DFT results

G-phase Al₁₆Co₇Zr₆, uniaxially strained by -1% along [001]; PBEsol; volume per atom: 15 A^3/atom
Zn₃SnTe₄ (P4/mmm), under 4 GPa; LDA; average DOS within approximately ±0.2 eV of the Fermi level: 0.284 states/eV per atom
BiInNi₃ (P6̄m2); MACE-MPA-0 (machine-learned potential); heat of formation: 0.1 eV/atom
PdNiSi2 (P21), -2.25% uniaxial strain along [001]; PBEsol; volume per atom: 13 A^3/atom
GeZr₃O₈ (Amm2); MACE-MPA-0 (machine-learned potential); lowest optical-branch frequency at the BZ center (negative for an imaginary mode): -40.43 cm^-1
AlGaNP (Pmm2), -1% (010) biaxial strain; LDA (remark: doubtful); average DOS within approximately ±0.2 eV of the Fermi level: 0.044 states/eV per atom
CoCu (P6̄m2), constrained to the RhCo lattice; PBE; average DOS within approximately ±0.2 eV of the Fermi level: 1.062 states/eV per atom; mean carrier speed at the Fermi energy: 3.026 10⁵ m/s; spin polarisation of the electronic states near the Fermi level: -67.63 %; largest atomic spin magnetic moment: 1.772 μB; direction-averaged Drude plasma frequency: 6.215 eV; intraband plasma frequency ω_p (E ∥ ab): 6.449 eV
Ge₂SeCTe₅ (P3m1); PBE (remark: doubtful); average DOS within approximately ±0.2 eV of the Fermi level: 0.197 states/eV per atom
Zn₂CdMgO₄ (Pm), +1.6% (001) biaxial strain; HSE06@PBE; calculated E_gap: 2.2 eV
GaAl2P3 (I-4m2), +2% biaxial strain in the (100) plane, other dimensions held; PBEsol; lowest optical-branch frequency at the BZ center (negative for an imaginary mode): 106.7 cm^-1; average high-frequency dielectric constant: 9.204; n_∞ (orientational average): 3.034
GeSi₄C₅ (I4̄); PBE0@PBE; calculated min. direct gap: 3.625 eV
Sb (Pm-3m); PBE (remark: doubtful); average DOS within approximately ±0.2 eV of the Fermi level: 0.500 states/eV per atom
HgZnS2 (P3m1); rev-vdW-DF2; heat of formation: -0.5 eV/atom
Ag₅La (P6/mmm); AM05; lowest optical-branch frequency at the BZ center (negative for an imaginary mode): 20.66 cm^-1
Zr2TiC3 (P-3m1); PET-MAD-S 1.6 (machine-learned potential); heat of formation: -1.0 eV/atom
ZrNi4Zn (F-43m); LDA; average DOS within approximately ±0.2 eV of the Fermi level: 0.606 states/eV per atom
FePt3Ni2 (P2/m), -1.6% biaxial strain in the (001) plane; PET-OMat-S (machine-learned potential); elastic strain energy: 9.728 meV per atom; average in-plane normal stress (+ tensile, − compressive): -7.506 GPa
Sn₂Ge₃SiN₈ (Cm), +1% (001) biaxial strain; PET-OMAD-S (machine-learned potential) (remark: without LO-TO splitting); highest phonon wavenumber at q = 0 (without LO–TO splitting): 845 cm^-1
WC-type MoN (P6̄m2), uniaxially strained by +2% along [11̄00], zero transverse strain; PET-MAD-S 1.6 (machine-learned potential); lowest optical-branch frequency at the BZ center (negative for an imaginary mode): 291.4 cm^-1
YLaO₃ (C2/m), -3% (001) biaxial strain; PW91; CBM effective mass: 1.37 m0
CdO (Fm-3m); LDA; Voigt–Reuss–Hill shear modulus: 52.57 GPa; VRH-averaged elastic modulus E: 142.4 GPa; elastic stiffness c11: 244.7 GPa; elastic stiffness c12: 122.8 GPa; elastic stiffness c44: 47.60 GPa; Poisson's ratio (Voigt–Reuss–Hill average): 0.355
SnSi₂O₆ (C2); PBEsol; volume per atom: 14 A^3/atom
Ti₂SrBaO₆ (Fm3̄m), -0.75% (001) biaxial strain; r²SCAN; volumetric mass density: 5.638 g/cm3; nearest-neighbor distance averaged over all atoms: 2.132 Å; minimum first-shell distance around Sr: 2.777 Å; maximum distance from Sr to its first-shell neighbors: 2.795 Å; perpendicular strain ε_⊥ along the (001) normal: 0.510 %
WTaAs₂Cl₂ (P6̄m2), under 2 GPa; PBE+D3(BJ); average DOS within approximately ±0.2 eV of the Fermi level: 0.518 states/eV per atom